First-principles data

DFT-LDA run on Ga₂SeS (P3m1), 2D slab, 3 layers (remark: doubtful) finished: ionization energy = 5.8 eV
DFT (PBE) run on Ga₃AlO₆ (gallium aluminum oxide) (Cm) finished: a-axis lattice constant = 12.31 Å, unit-cell parameter b = 3.040 Å, c-axis length = 5.838 Å, mass per unit volume = 5.204 g/cm^3, average nearest-neighbor distance ⟨dNN⟩ = 1.878 Å, angle β between the conventional lattice vectors a and c = 104.0 °
DFT (PBEsol) run on AgCuSnSe₃ (silver copper tin selenide) (Cm), (0 1 0) face, 6.2 Å film finished: average nearest-neighbor distance ⟨dNN⟩ = 2.431 Å, vertical distance between the film's topmost and bottommost nuclei = 4.795 Å, shortest interatomic distance = 2.328 Å
DFT (PBE) run on MnCoSi (manganese cobalt silicide) (Pnma), (0 0 1) face, 10.2 Å film finished: net spin moment = 1.2 μB/atom
HSE06 hybrid DFT run on Zr3TiO8 (I-42m), neutral O vacancy (4-fold site), 24-atom cell finished: theoretical largest spacing between adjacent energy levels near the Fermi level = 3.085 eV, theoretical occupied-unoccupied gap = 1.704 eV
DFT (PBEsol) run on GaAl₅Sb₂As₄ (P3m1) finished: mass per unit volume = 4.148 g/cm^3, average nearest-neighbor distance ⟨dNN⟩ = 2.493 Å, a-axis lattice constant = 4.130 Å, c-axis length = 20.27 Å, average distance between Ga and its 4 nearest neighbours = 2.501 Å, average distance between Al and its 4 nearest neighbours = 2.539 Å
DFT (PBE) run on MgZnO₂ (magnesium zinc oxide) (R3m), neutral oxygen vacancy (next to 1 Mg and 3 Zn), under +3% of biaxial strain in the (0001) plane ({111} on the underlying cubic axes), 28-atom cell finished: avg. 1NN radial relaxation around the defect (+ outward, − inward) = -0.078 Å, largest host-atom relaxation distance = 0.122 Å
rev-vdW-DF2 run on GeTe (Ibam), 2D slab, 1 layer finished: formation energy from the elements = 0.1 eV per atom
HSE06 hybrid DFT run on Ba₂TiSnO₆ (barium titanium tin oxide) (Amm2) finished: theoretical largest spacing between adjacent energy levels near the Fermi level = 3.702 eV, theoretical occupied-unoccupied gap = 3.702 eV
optB88-vdW run on SnPb₃Se₄ (tin lead selenide) (Pm3̄m) finished: formation energy from the elements = -0.6 eV per atom
DFT (PBE) run on Ga₄P₃As (R3̄m), selenium substituting for arsenic, 1 in 4 finished: energy of substitution = 0.3 eV
HSEsol run on PdSeS (0 1 0) surface (Pca2₁), 17.1 Å film finished: ionization energy = 5.5 eV